{"compound": "pristine Ru(0001)", "system": "tetrakis(dimethylamido)hafnium adsorbed on a full inhibitor layer of chlorotrimethylsilane (bound by SiMe3Cl → SiC3H8Cl* + ½ H2; 1.9 per nm²), less one molecule per cell,, cell footprint 1.57 nm²", "method": "r²SCAN+rVV10", "remark": "the inhibitors move aside, over an unknown barrier; the reference layer relaxed to a lower form", "d(Hf_ads–Ru_surf), shortest [Å]": 2.84, "elevation of the precursor's Hf above the highest non-hydrogen atom of the undisturbed layer [Å]": -0.9, "Bader charge of the adsorbate [e]": 0.08}